DFT results

Compound, Symmetry, Functional, Net moment [μB/atom]
MnCrTiO6, P42nm, r2SCAN+U, 0.6